Simulation summary

1. InGaZnO$_{4}$ (amorphous, quench rate = 270 K/ps), O atom (bonded to 2 Ga and 1 Zn; 3.64 Å from the defect) at an O vacancy holding one H (charge +1; as H on metal; the missing O was bonded to 1 In, 1 Ga and 1 Zn; nearest metals Ga at 2.0 Å, In at 2.1 Å, Zn at 2.7 Å, In at 3.1 Å and Ga at 3.4 Å): r²SCAN (remark: not checked against measurements; a learned potential made the glass; without the cell's charged background, about 0.2 eV higher per unit of positive charge; with the core hole its sign may differ) initial-state O 1s binding-energy shift (relative to its element's mean in the defect-free film) 0.36 eV, initial-state O 1s binding-energy shift (relative to the same atom without the defect) -0.02 eV
2. In-Zn-O in the amorphous phase (In:Zn at. ratio 1:1), O atom (bonded to 1 In and 4 Zn; 4.00 Å from the defect) at an O vacancy holding one H (charge +1; as H on metal; the missing O was bonded to 1 In and 3 Zn; nearest metals Zn at 1.9 Å, Zn at 2.0 Å, Zn at 2.2 Å, In at 2.4 Å and Zn at 3.0 Å): r²SCAN (remark: not checked against measurements; a learned potential made the glass; without the cell's charged background, about 0.2 eV higher per unit of positive charge; with the core hole its sign may differ) initial-state O 1s binding-energy shift (relative to its element's mean in the defect-free film) -0.45 eV, initial-state O 1s binding-energy shift (relative to the same atom without the defect) -0.08 eV
3. In-Zn-O in the amorphous phase (In:Zn at. ratio 2:1), O atom (bonded to 3 In; 2.72 Å from the defect) at an O vacancy (charge 0; the missing O was bonded to 3 In and 1 Zn; nearest metals In at 1.7 Å, Zn at 1.8 Å, In at 2.2 Å, In at 3.0 Å and In at 3.3 Å): r²SCAN (remark: not checked against measurements; a learned potential made the glass; it may ionize in a larger cell; with the core hole its sign may differ) initial-state O 1s binding-energy shift (relative to its element's mean in the defect-free film) -0.37 eV, initial-state O 1s binding-energy shift (relative to the same atom without the defect) 0.10 eV
4. In-Ga-O in the amorphous phase (In:Ga at. ratio 1:1), O atom (bonded to 1 In and 2 Ga; to 1 In and 3 Ga without the defect; 2.95 Å from the defect) at an O vacancy (charge +2; the missing O was bonded to 1 In and 2 Ga; nearest metals In at 2.1 Å, Ga at 2.2 Å, Ga at 2.3 Å, Ga at 2.7 Å and Ga at 3.2 Å): r²SCAN (remark: not checked against measurements; a learned potential made the glass; includes a lasting rearrangement of the glass; without the cell's charged background, about 0.2 eV higher per unit of positive charge; with the core hole its sign may differ) initial-state O 1s binding-energy shift (relative to its element's mean in the defect-free film) -0.39 eV, initial-state O 1s binding-energy shift (relative to the same atom without the defect) -0.36 eV
5. amorphous mixed oxide of indium, gallium and zinc in the atomic proportions 4:1:1, O atom (bonded to 3 In and 1 Ga; 2.73 Å from the defect) at an O vacancy (charge +2; the missing O was bonded to 2 In, 1 Ga and 1 Zn; nearest metals Ga at 2.3 Å, In at 2.3 Å, In at 2.5 Å, Zn at 2.7 Å and In at 3.6 Å): r²SCAN (remark: not checked against measurements; a learned potential made the glass; includes a lasting rearrangement of the glass; without the cell's charged background, about 0.2 eV higher per unit of positive charge; with the core hole its sign may differ) initial-state O 1s binding-energy shift (relative to its element's mean in the defect-free film) 0.33 eV, initial-state O 1s binding-energy shift (relative to the same atom without the defect) 0.42 eV
6. Ga-Zn-O in the amorphous phase (Ga:Zn at. ratio 1:5), O atom (bonded to 1 Ga and 3 Zn; 3.78 Å from the defect) at interstitial H (charge +1; as a hydroxyl; nearest metals Zn at 2.3 Å, Zn at 2.4 Å, Zn at 2.5 Å, Zn at 2.7 Å and Zn at 3.0 Å): r²SCAN (remark: not checked against measurements; a learned potential made the glass; without the cell's charged background, about 0.2 eV higher per unit of positive charge; with the core hole its sign may differ) initial-state O 1s binding-energy shift (relative to its element's mean in the defect-free film) 0.56 eV, initial-state O 1s binding-energy shift (relative to the same atom without the defect) 0.22 eV
7. In-Ga-O in the amorphous phase (In:Ga at. ratio 3:1), O atom (bonded to 2 In and 1 Ga; 3.54 Å from the defect) at an O vacancy (charge +2; the missing O was bonded to 3 In; nearest metals In at 2.3 Å, In at 2.5 Å, In at 2.6 Å, In at 2.6 Å and Ga at 3.5 Å): r²SCAN (remark: not checked against measurements; a learned potential made the glass; without the cell's charged background, about 0.2 eV higher per unit of positive charge; with the core hole its sign may differ) initial-state O 1s binding-energy shift (relative to its element's mean in the defect-free film) 0.54 eV, initial-state O 1s binding-energy shift (relative to the same atom without the defect) 0.06 eV
8. In-Zn-O in the amorphous phase (In:Zn at. ratio 1:5), O atom (bonded to 4 Zn; 2.96 Å from the defect) at an O vacancy holding one H (charge +1; as H on metal; the missing O was bonded to 4 Zn; nearest metals Zn at 2.0 Å, Zn at 2.1 Å, Zn at 2.2 Å, Zn at 2.6 Å and Zn at 3.6 Å): r²SCAN (remark: not checked against measurements; a learned potential made the glass; includes a lasting rearrangement of the glass; without the cell's charged background, about 0.2 eV higher per unit of positive charge; with the core hole its sign may differ) initial-state O 1s binding-energy shift (relative to its element's mean in the defect-free film) 0.15 eV, initial-state O 1s binding-energy shift (relative to the same atom without the defect) 0.03 eV